At the LDA level, the calcium bismuth sulfide CaBi2S4 (space group R-3m) shows a bulk elastic modulus of 56 GPa.